Simulation summary

## ZrIrIn2 (Cmcm)
r2SCAN meta-GGA results
width of hyperbolic range: 0.00 eV
mean interband ε2 from 800 to 2500 nm: 34

## CsTl2Pb (P21/m)
r2SCAN meta-GGA results
formation energy: -0.18 eV/atom

## KMn5Se8 (C2/m)
r2SCAN meta-GGA results
volume: 22.4 Å³/atom

## Cu$_{5}$Cr$_{2}$O$_{2}$(PO$_{4}$)$_{4}$ (C2, no. 5)
r2SCAN+U results
formation energy: -1.94 eV/atom

## Pm$_{2}$(CN$_{2}$)S$_{2}$ (C2/m, no. 12)
r2SCAN shifted to the HSE06 gap results
remark: 4f levels left out
onset of direct absorption at 1 per μm: 3.96 eV
calculated onset above band gap: 0.19 eV
onset of direct absorption at 10 per μm: 4.13 eV
direct absorption at 589 nm: 0.00 per μm
efficiency of an ideal solar cell 0.5 μm thick by direct absorption: 0.1 %

## C7H6Cl2O3S (P-1)
r2SCAN+rVV10 results
elastic constant (C11): 17.1 GPa
elastic constant (C12): 9.8 GPa
elastic constant (C13): 11.6 GPa
elastic constant (C22): 22.1 GPa
elastic constant (C23): 17.0 GPa
elastic constant (C33): 20.3 GPa

## CoGaSn (F-43m, no. 216)
r2SCAN meta-GGA results
colour CIELAB (L*): 75
colour CIELAB (a*): 2
colour CIELAB (b*): -7
colour CIELAB (C*): 7

## CmCO (C2/m, no. 12)
r2SCAN meta-GGA results
nearest neighbours (C–C): 1.25 Å
nearest neighbours (Cm–O): 2.32 Å